Simulation summary

Within r2SCAN ΔSCF, an O atom (neighbours Ga at 1.85 Å (which has 4 O), Ga at 1.92 Å (5 O), In at 2.06 Å (4 O)) in amorphous phase of In-Ga-Zn-O with 1:2:1 cation stoichiometry (quenched sample no. 6, free of defects) (remark: not checked against measurements; a learned potential made the glass) is found to have a core-level O 1s binding-energy shift (relative to its element's mean in the defect-free film) of 0.04 eV.
Within PBEsol ΔSCF on r2SCAN+rVV10 geometries, a C atom (in C6H16NSi; bonded to 3 H and C; one of 4 alike) of reacted SiH3(NiPr2) (split into C6H16NSi (on O) and H (on Zn)) on hydroxylated (0001) surface of wurtzite ZnO with 5.6 bridging OH groups per nm² (θ = 0.92 nm⁻²) (remark: not checked against measurements; the slab has an unscreened polarization field; other products may be lower) is found to have a core-level C 1s binding-energy shift (relative to C bonded to 3 H and C in gaseous SiH3(NiPr2)) of -1.88 eV.
VOCl3 + N2H4 → VO(NH2NH)Cl2 + HCl (gas-phase protonolysis) was studied in transition-state theory with Eckart tunneling on ωB97M-V//ωB97X-D3(BJ) (remark: this method missed its lab check on rates; overstated, as the saddle lies below the reactants), where its log10 of the rate constant in cm³ molecule⁻¹ s⁻¹ (100 °C, high-pressure limit) equals -13.5, its log10 of the rate constant in cm³ molecule⁻¹ s⁻¹ (200 °C, high-pressure limit) equals -13.9, its log10 of the rate constant in cm³ molecule⁻¹ s⁻¹ (300 °C, high-pressure limit) equals -14.1 and its log10 of the rate constant in cm³ molecule⁻¹ s⁻¹ (400 °C, high-pressure limit) equals -14.3.
Within DD-PBE0 on HSE06 geometries, Ba on Hf's site next to Ti on Hf's site in monoclinic HfO2 (space group P21/c) (charge -3, spin 1/2, about C1 symmetry, nucleus: Ba with 8 O at 2.39 to 3.37 Å, part of the defect, 3.64 Å from the atom with the most spin) is found to have a quadrupole coupling eQVzz/h of ¹³⁷Ba of 100 MHz and a net spin on the atom (in its Voronoi cell) of 0.000 electrons.
The (Cl_C + Al_Si) complex in 4H-carborundum (4H polytype, charge -1, spin 1/2, on the hexagonal site of C and the quasi-cubic site of Si, about C1 symmetry, nucleus: C with 4 Si at 1.88 to 1.89 Å, 4.39 Å from the atom with the most spin, mean of 2 alike) was studied in DD-PBE0 on HSE06 geometries, where its isotropic ¹³C hyperfine coupling a equals 24.9 MHz, its axial ¹³C hyperfine coupling b (A∥ = a + 2b) equals 1.26 MHz and its net spin on the atom (in its Voronoi cell) equals 0.015 electrons.
Within r2SCAN meta-GGA, substitutional Se on the Pt site at the maximum of the generalized stacking fault energy (GSFE) curve for 1/6[11-2] slip on the (111) plane in platinum (space group Fm-3m, cubic) (remark: not checked against measurements; a lower structure may be missing) is found to have a segregation energy (on the site nearest the fault plane, negative if bound) of -0.281 eV and a change in the fault energy per 1% of sites (estimated for a dilute random solution) of -16.6 mJ/m².
The (H_i + Ge_Al) complex in wurtzite aluminium nitride (charge +1, spin 1/2, about Cs symmetry, nucleus: H with 3 Al at 1.93 to 1.99 Å and 3 N at 2.10 to 2.16 Å, part of the defect and with the most spin) was studied in PBEsol on HSE06 geometries (remark: this charge is never the stable one), where its isotropic ¹H hyperfine coupling a equals 1013 MHz, its axial ¹H hyperfine coupling b (A∥ = a + 2b) equals -0.86 MHz and its net spin on the atom (in its Voronoi cell) equals 0.489 electrons.
Within RPBE//rev-vdW-DF2, the reaction Al(CH3)3* → Al(CH3)2* + CH3* on Al-terminated θ-CuAl2(001) precovered with 6.8 I per nm² (1.46 nm² cell) (remark: this method puts whole depositions too far uphill; the surface itself rearranges) is found to have a reaction energy (each species adsorbed separately) of 0.46 eV.
A surface Ru atom (bonded to 9 Ru, and to Al of the adsorbate; level with the adsorbate-free surface's top heavy atom; one of 3 alike) beside the adsorbed product of the step AlMe2* → AlMe* + Me* (earlier: AlMe3 monomer dissociates at its bond to Me) on pristine ruthenium (0001) substrate (θ = 0.99 nm⁻²) was studied in PBEsol ΔSCF on r2SCAN+rVV10 geometries (remark: its lab check passed, but had no case like this; one Me had left the Al atom beforehand, which the equation doesn't show; the product may have lower forms), where its core-level Ru 3d5/2 binding energy (from the Fermi level, calibrated to one measured line) equals 279.62 eV and its core-level Ru 3d5/2 binding-energy shift (relative to the substrate's own line) equals -0.37 eV.
Within LAK on r2SCAN geometries, crystalline InGaZnO4 (R3m) containing 4.9×10²⁰ cm⁻³ of substitutional W on 4% of the Zn positions (layered host with Ga and Zn in separate planes, neutral periodic dopants, undoped r2SCAN lattice kept, Wyckoff site symmetry 3m, no SOC) (remark: the same calculation in HSE06 missed its lab check) is found to have a Fermi level above the valence band edge of 3.069 eV, a rise of the absorption edge of 1.101 eV, an optical effective mass of the electrons of 0.414 m_e and a unscreened plasma energy of 1.81 eV.
the second transition state in the aqueous cleavage of the Ge-Ge bond of Ge(GeH3)3-GeH3 (a cluster model of germanium) by water (helped by NH3) (3 further explicit waters, etchant at 1 mol/L, direct path with no adduct; at this point: H transfer) was studied in B3LYP-D4/C-PCM, where its Ge-Ge distance (bond to the leaving group) equals 4.080 Å and its magnitude of the imaginary frequency equals 1357 cm-1.
Ni(tmeda)Cl2(ads) + AlI3(ads) → Ni(tmeda)Cl(ads) + AlClI3(ads) on Ni2Al3(10-11) with Al termination (tmeda: tetramethylethylenediamine) was studied in harmonic transition-state theory on RPBE//rev-vdW-DF2 (remark: an adsorbate has partly split; further bonds break past the saddle), where its log10 of the backward rate constant in s⁻¹ (300 °C, per site at unit coverages) equals 8.0.
The etch step (*O)SiF3 + CF3(g) → *O• + SiF3(CF3)(g) (CF3• breaking the last Si-O back bond, from the Si side; once the site has reacted with 1 HF) on F-covered amorphous SiO2 (4.1 F atoms/nm²) (site with one Si atom initially bonded to three F (1.56, 1.56, 1.57 Å) and one O (1.60 Å), 1.45 nm² surface cell) was studied in r2SCAN+rVV10 (remark: not checked against measurements; one patch of a glass that a learned potential made; one site of one small amorphous model; the surface is metastable, as it has a lower form), where its adsorption energy before reaction (negative if bound) equals -0.38 eV, its reaction energy (from the separated reactants to the separated products) equals 2.67 eV, its reaction energy (from the separated reactants to the adsorbed products, before desorption) equals 2.32 eV and its desorption energy of the gaseous product equals 0.35 eV.
Within HSE06 hybrid DFT, the (S_Si + In_Si) complex in diamond cubic elemental silicon (space group Fd-3m, cubic) (global-minimum configuration found for each charge state) is found to have a relaxation volume (charge +1, Fermi level at the valence band top) of 10.5 Å³, a relaxation volume (charge +1, Fermi level at the conduction band bottom) of 7.7 Å³, a slope of the formation energy with tensile biaxial strain in the (001) plane (charge +1, Fermi level at the valence band top) of -81 meV/%, a slope of the formation energy with tensile strain under uniaxial stress along [110] (charge +1, Fermi level at the valence band top, minimum over orientations) of -40 meV/% and a slope of the formation energy with tensile strain under uniaxial stress along [110] (charge +1, Fermi level at the valence band top, maximum over orientations) of -36 meV/%.
Within optB86b-vdW on r2SCAN geometries, an Ir_W center in tungsten hemicarbide (space group P-31m, trigonal) (Δμi ≤ 0 and vacancy E_f ≥ 0 as the only bounds on the rich limits, no limits from other compounds) (remark: not checked against measurements) is found to have a solution energy (W-rich, Ir from bulk Ir) of 1.16 eV and a solution energy (C-rich, Ir from bulk Ir) of 1.08 eV.
A C atom (bonded to 3 H and C) of intact adsorbed Pt(MeCp)Me3 on pristine GaAs(110) (θ = 0.74 nm⁻²) was studied in r2SCAN+rVV10 (remark: partly dissociated, with a bond stretched by over 18%), where its shortest bond length C-H equals 1.09 Å, its longest bond length C-H equals 1.10 Å, its bond length C-C equals 1.49 Å and its height above the adsorbate-free surface's top heavy atom equals 2.8 Å.
An O atom (neighbours Ga at 1.89 Å (which has 4 O), In at 2.19 Å (5 O), In at 2.20 Å (5 O), In at 2.51 Å (6 O)) in amorphous phase of In-Ga-Zn-O with 10:1:1 cation stoichiometry (undefected host, quenched structure no. 5, broadening width 1 eV, energies corrected to reproduce the experimental peak in ZnO) was studied in r2SCAN with half a core hole (remark: such values missed their lab check; a learned potential made the glass), where its onset of the O K-edge absorption (where the cross-section reaches 0.25 Mb) equals 531.53 eV, its centroid of the O K-edge absorption (over 528 to 548 eV) equals 538.46 eV, its peak energy of the O K-edge absorption (1st of 3 peaks) equals 533.2 eV, its peak energy of the O K-edge absorption (2nd of 3 peaks) equals 537.2 eV and its peak energy of the O K-edge absorption (3rd of 3 peaks) equals 538.8 eV.
A Zn atom (bonded to 4 O; to 5 O without the defect; 3.29 Å from the defect) at an O vacancy holding two H (charge 0; as two H on metals; the missing O was bonded to 1 In and 3 Zn; nearest metals Zn at 1.9 Å, Zn at 2.0 Å, In at 2.1 Å, Zn at 2.7 Å and Zn at 2.9 Å) in In-Zn-O in the amorphous phase (In:Zn at. ratio 1:2) was studied in LAK on r2SCAN geometries (remark: such values missed their lab check; a learned potential made the glass), where its quadrupole coupling C_Q of ⁶⁷Zn equals 20.2 MHz.
Within ωB97M-V/SMD//B3LYP-D4, HF2⁻-induced splitting of Hf(OH)3-OHf(OH)3 (HfO2 model cluster) at its Hf–O bond under aqueous conditions (4 addl. explicit H2O, 1 M etchant, alt. path (not lowest found), ligand association at the metal first) (remark: this method missed its lab check; the metal has fewer neighbors than in many solids, so may react far more easily than its film; the metal may hold too few waters; ωB97M-V's barriers on metals are below measured ones; forms with a further bridge, which can be much lower, were left out) is found to have a Gibbs energy barrier at 25 °C (largest rise from the reactants or any minimum reached first) of 55.6 kJ/mol.
Within rev-vdW-DF2, (CH3)3CNH2* → CH3C(CH2)(CH3)NH2* + H* on EtCp-precovered Rh(111) (1.9 EtCp/nm²) (slab cell with a surface area of 1.57 nm²) (remark: this method missed its lab check on clean surfaces' barriers; the clean surface's cell may differ in width) is found to have an energy of the transition state less that on the clean surface, both relative to the gas of 0.48 eV.
The band of the C-C stretch of CH3 bonded to C (mixed with the rock of CH3 bonded to C; the 2nd highest in wavenumber of 4 such; one mode per cell) at the reacting site before the step O-SiH2(NHtBu)* + H2O → O-SiH2(OH)* + tBuNH2 (earlier: SiH2(NHtBu)2 binds at O-H and loses NHtBu as tBuNH2) on amorphous InGaZnO4 with 6.9 OH per nm² (1.2 nm² cell) was studied in r2SCAN+rVV10 (remark: one small patch, and a learned potential made the glass), where its mean length of the stretching bonds equals 1.532 Å, its Cartesian force constant between the bond's two atoms (along the bond) equals 16.3 eV/Å² and its share of the named motion in the band equals 47 %.
Within HSE06 hybrid DFT, a Li_i center in rhombohedral diantimony tritelluride is found to have a distance from the Li atom to its nearest neighbour, Te (charge +1) of 2.92 Å.
Within r2SCAN+rVV10, the OH molecule adsorbed on the bare (001) facet of W2N in the tetragonal β-Mo2N structure (non-dissociative adsorption, θ = 0.68 nm⁻²) (remark: the clean slab may have lower forms; the surface is metastable, as it has a lower form; a bond of the surface opens) is found to have a deformation energy of the surface of 0.31 eV, a deformation energy of the adsorbate of 0.00 eV, an interaction energy of the deformed adsorbate and surface of -4.61 eV, a nonlocal dispersion term of the adsorption energy of -0.13 eV, a zero-point energy change on adsorption of 0.14 eV and a highest harmonic wavenumber of the adsorbate of 3729 cm-1.
An O atom (of a hydroxyl; neighbours Zn at 1.95 Å (which has 4 O), Zn at 2.07 Å (4 O), Zn at 2.17 Å (4 O); H at 1.011 Å; 1.01 Å from the defect) at interstitial H (charge +1; as a hydroxyl; nearest metals Zn at 2.3 Å, Zn at 2.4 Å, Zn at 2.8 Å, Zn at 2.8 Å and Zn at 2.8 Å) in amorphous In-Zn oxide (In:Zn = 1:5) was studied in LAK ΔSCF on r2SCAN geometries (remark: a learned potential made the glass; without the cell's charged background, about 0.2 eV higher per unit of positive charge), where its core-level O 1s binding-energy shift (relative to its element's mean in the defect-free film) equals 1.50 eV.
Within PBEsol on rescaled r2SCAN geometries, a free-standing [110] nanowire (d = 0.59 nm) of tantalum(III) nitride (space group Fm-3m, cubic) (8-atom Ta4N4 repeat unit) (remark: this method missed its lab check on elements' work functions) is found to have a work function of 4.00 eV.
Within r2SCAN meta-GGA, TiB2 (space group P6/mmm) (AlB2-type structure, in tension along [2-1-10], other stresses relaxed) is found to have a distance between the B-B neighbours that the load stretches most (at 0% tensile strain) of 1.746 Å, a distance between the B-B neighbours that the load stretches most (at 1% tensile strain) of 1.758 Å, a distance between the B-B neighbours that the load stretches most (at 2.5% tensile strain) of 1.777 Å, a distance between the B-B neighbours that the load stretches most (at 5% tensile strain) of 1.808 Å, a distance between the B-B neighbours that the load stretches most (at 7.5% tensile strain) of 1.842 Å and a distance between the B-B neighbours that the load stretches most (at 10% tensile strain) of 1.876 Å.
substitutional Sn at the Si site 3.4 Å below the Si/Ti-terminated TiSi(210) surface (lattice constants b < c < a) was studied in rev-vdW-DF2, where its height of Sn above the clean surface's top atoms equals -3.26 Å, its displacement of Sn from the lattice site equals 0.15 Å, its distance from Sn to the nearest Si equals 2.55 Å, its distance from Sn to the nearest Ti equals 2.62 Å, its Bader charge of Sn equals -0.89 e and its largest displacement of a host atom equals 0.23 Å.
Within PBEsol on HSE06 geometries, Sn on Ga's site next to interstitial H in wurtzite GaN (space group P63mc) (charge +1, spin 1/2, about Cs symmetry, nucleus: N with 1 H at 1.03 Å and 3 Ga at 1.97 Å, 2.54 Å from the atom with the most spin) (remark: this charge is never the stable one) is found to have an isotropic ¹⁴N hyperfine coupling a of 98.6 MHz, an axial ¹⁴N hyperfine coupling b (A∥ = a + 2b) of 1.83 MHz, a quadrupole coupling eQVzz/h of ¹⁴N of 1.38 MHz and a net spin on the atom (in its Voronoi cell) of 0.094 electrons.
An In atom (bonded to 5 O at 2.05 to 2.27 Å) in In-Zn-O in the amorphous phase (In:Zn at. ratio 2:1) (quenched sample no. 3, free of defects) was studied in HSE06 on r2SCAN geometries (remark: such values missed their lab check, which had only other elements; a learned potential made the glass), where its quadrupole coupling C_Q of ¹¹⁵In equals -223 MHz.
The (La_Zr + Al_Hf) complex in hafnium zirconate (space group Pc, monoclinic) (polar orthorhombic phase, Hf and Zr in alternate (001) planes, charge -1, spin 1/2, about C1 symmetry, nucleus: Zr with 7 O at 2.06 to 2.28 Å, 2.14 Å from the atom with the most spin) was studied in DD-PBE0 on HSE06 geometries (remark: this charge is never the stable one; the isotropic part is numerically unsure by about 3 MHz; the isotropic part lacks core polarization), where its isotropic ⁹¹Zr hyperfine coupling a equals 12.5 MHz.
Within HSE06//r2SCAN+rVV10, the removal of one surface atom as GeH(g) on H-terminated Si0.5Ge0.5(100)-(2×1) (one H per dimer atom) after adsorption of 13.1 O atoms/nm² (1.23 nm² slab cell) (remark: not checked against measurements; a rebuilt layer, which a real surface needn't reach; an upper bound; one random arrangement of the alloy) is found to have a removal energy (at the easiest site found, with any ligands taken from the surface) of 2.92 eV.
the reaction Ru(CO)4* → Ru(CO)3* + CO* on Ru/Si-terminated CsCl-type RuSi(110) precovered with 4.1 I per nm² (slab cell with a surface area of 0.97 nm²) was studied in rev-vdW-DF2 (remark: this method missed its lab check on clean surfaces' barriers; the saddle has no imaginary mode on a rigid slab; the saddle is mainly another motion than the bond's breaking), where its activation barrier from the adsorbed reactant equals 0.43 eV and its energy of the transition state relative to the gas-phase reactant equals -1.91 eV.